Simulation summary

Zr3TiTa2Ge4 in Amm2 was studied in AM05 (remark: doubtful: it includes the strain energy of another functional's geometry), where its mixing energy relative to Ti2TaGe2 and Zr2TaGe2 in the P4/mbm structure equals 16.21 meV/atom.